Computed values

## Pd6Ge2Si (P-6), -3.6% (0001) biaxial strain, out-of-plane dimension fixed
PET-MAD-S 1.6 (machine-learned potential) results
E(ε) − E(0): 47.16 meV per atom
average in-plane normal stress (+ tensile, − compressive): -15.53 GPa

## beta-SiC, uniaxial [001] strain of +2.4%
RPBE results
E(ε) − E(0): 6.062 meV per atom
uniaxial stress (+ tensile, − compressive): 7.851 GPa

## L12 AgPt3 (Pm-3m), -4.5% uniaxial strain along [001]
EAM (force field) results
E(ε) − E(0): 12.61 meV per atom
uniaxial stress (+ tensile, − compressive): -5.527 GPa

## InBSb2 (P-4m2), +2% (001) biaxial strain, out-of-plane dimension fixed
PET-OMAD-S (machine-learned potential) results
E(ε) − E(0): 7.865 meV per atom
average in-plane normal stress (+ tensile, − compressive): 2.412 GPa

## RuW2NbO8 (Cmmm), uniaxial [001] strain of +1.5%
DFT-PBEsol results
E(ε) − E(0): 1.971 meV per atom
uniaxial stress (+ tensile, − compressive): 3.944 GPa

## cubic CdF2, (001) biaxial strain, ε = -2.4%
MACE-MPA-0 (machine-learned potential) results
E(ε) − E(0): 8.128 meV per atom
average in-plane normal stress (+ tensile, − compressive): -3.973 GPa

## NbCr2RuCN (Pm), -1% biaxial strain in the (001) plane
SevenNet-0 (machine-learned potential) results
remark: doubtful: it relaxed to a cell whose proportions differ from the given one's by over 8%
E(ε) − E(0): 1.918 meV per atom
average in-plane normal stress (+ tensile, − compressive): -2.656 GPa

## Ga5AlP6 (Cm), +1.5% shear strain between [001] and [010]
PET-OMAD-S (machine-learned potential) results
E(ε) − E(0): 0.724 meV per atom
shear stress component: 0.744 GPa

## MnFe2Ni9 (P-3m1), +3% (0001) biaxial strain, out-of-plane dimension fixed
SevenNet-l3i5 (machine-learned potential) results
E(ε) − E(0): 26.43 meV per atom
average in-plane normal stress (+ tensile, − compressive): 11.97 GPa

## MgCdF4 (Cmmm), +3% biaxial strain in the (010) plane, other dimensions held
PET-OMAD-S (machine-learned potential) results
E(ε) − E(0): 17.38 meV per atom
average in-plane normal stress (+ tensile, − compressive): 6.550 GPa

## CdIn4As4S (R3m), +1.5% (10-10) biaxial strain, out-of-plane dimension fixed
DFT (LDA) results
E(ε) − E(0): 5.090 meV per atom
average in-plane normal stress (+ tensile, − compressive): 1.956 GPa

## zinc blende BP (F-43m), (001) biaxial strain, ε = +1.5%
GFN1-xTB (tight binding) results
E(ε) − E(0): 5.562 meV per atom
average in-plane normal stress (+ tensile, − compressive): 4.858 GPa